First-principles data

- RuAgCl4 (P-1): r²SCAN+rVV10 shifted to the HSE06 gap static refractive index n(0) 2.41, ε∞ 5.83, 589 nm refractive index 2.11, birefringence in the long-wavelength limit 0.733, Δn(589 nm) 0.773, direct-transition absorption onset at α = 1 × 10⁴ cm⁻¹ 1.64 eV
- tetragonal lutetium pyrogermanate: r²SCAN shifted to the HSE06 gap static refractive index n(0) 1.84, ε∞ 3.39, 589 nm refractive index 1.86, birefringence in the long-wavelength limit 0.017, Δn(589 nm) 0.018, Abbe number 54
- KMo2O2Cl7 (C2/c): r²SCAN+U+rVV10 shifted to the HSE06 gap static refractive index n(0) 1.92, ε∞ 3.69, 589 nm refractive index 1.99, birefringence in the long-wavelength limit 0.087, Δn(589 nm) 0.117, Abbe number 16
- BaSrAl4O8 (P-31m): r²SCAN shifted to the HSE06 gap static refractive index n(0) 1.68, ε∞ 2.82, 589 nm refractive index 1.70, birefringence in the long-wavelength limit 0.004, Δn(589 nm) 0.004, Abbe number 58
- Al4BaO7 (Pnma): r²SCAN shifted to the HSE06 gap static refractive index n(0) 1.63, ε∞ 2.65, 589 nm refractive index 1.64, birefringence in the long-wavelength limit 0.007, Δn(589 nm) 0.007, Abbe number 62
- BiGaAlSe4 (P4/nnc): r²SCAN+rVV10 shifted to the HSE06 gap static refractive index n(0) 2.79, ε∞ 7.78, 589 nm refractive index 3.08, birefringence in the long-wavelength limit 0.118, Δn(589 nm) 0.175, Abbe number 7.1
- Ta3NpTl2O12 (R-3m): r²SCAN shifted to the HSE06 gap static refractive index n(0) 2.15, ε∞ 4.62, 589 nm refractive index 2.24, birefringence in the long-wavelength limit 0.015, Δn(589 nm) 0.027, direct-transition absorption onset at α = 1 × 10⁴ cm⁻¹ 3.45 eV
- Na2MgGeBr6 (R3): r²SCAN+rVV10 shifted to the HSE06 gap static refractive index n(0) 1.99, ε∞ 3.97, 589 nm refractive index 2.07, birefringence in the long-wavelength limit 0.002, Δn(589 nm) 0.000, Abbe number 16